According to r2SCAN meta-GGA, Fe3Si (Fm-3m) has a density of states within about 0.4 eV of the Fermi level of 0.747 states/eV per atom, a spin polarisation near the Fermi level of -42.78 % and a largest spin moment on one atom of 2.657 μB. In experiments on it, the ordered moment is 2.2 μB (DO3, for Fe, B site).
At the DFT (PBEsol) level, a Ti dopant on a vanadium site (Ti(V)) in A15 SnV₃ (No. 223) (1-in-24 replacement) shows a density of states within about 0.4 eV of the Fermi level of 1.364 states/eV per atom.